DFT results

[PBEsol on r2SCAN+rVV10 geometries] free-standing (001)-cut membrane of rutile-structured TiO2 (P42/mnm) comprising 10 cationic layers, (2×2) cell, 8 H2O(ads)/84 Å² on each side (remark: not checked against measurements; these methods wrongly put other TiO2 phases below rutile): excess energy over bulk rutile (space group P42/mnm) and isolated H2O at 0 K = -97.4 meV per cation